Calculations on CuNbO3 [C2/m] with r2SCAN+D3(BJ)-ATM (remark: doubtful) yield a static dielectric constant ε_0 of 18.6.

With HSE06, we obtain for Hf3TiPb2 [Fmm2] (remark: without LO-TO splitting) a top zone-centre optical mode of 239 cm-1.

Calculations on Sr2BaBN3 [P4/mmm] with r2SCAN (remark: doubtful: two programs disagree under PBEsol) yield a min. optical phonon freq. at Γ (imag. as negative) of 61.16 cm-1.

Calculations on KO8 [I4mm] with r2SCAN yield a volume of 15.1 Å³/atom.

With r2SCAN, we obtain for CdZn2In2O6 [R3m] (under biaxial strain of +3% in the (11-20) plane, other dimensions fixed) a min. optical phonon freq. at Γ (imag. as negative) of 46.48 cm-1.

With MACE-MPA-0+D3(BJ) (machine-learned potential), we obtain for BeCd3Te3Se [R3m] a modulus of rigidity (Hill average) of 14.24 GPa, a Hill Young's modulus E_H of 38.84 GPa, a maximum phonon frequency at Γ (simulation cell) of 428.1 cm-1, a ΔE_mix vs. P-43m BeCd3Se4 and P-43m BeCd3Te4 of 11.82 meV atom⁻¹, a Hill-averaged Poisson ratio of 0.364 and a longitudinal sound velocity v_l (polycrystalline) of 3.428 km/s.

With WC, we obtain for CuSc2AsS2 [I-4m2] a volume of 22.6 Å³/atom.

With r2SCAN, we obtain for TlScCdF6 [P312] (remark: without LO-TO splitting) a top zone-centre optical mode of 480 cm-1.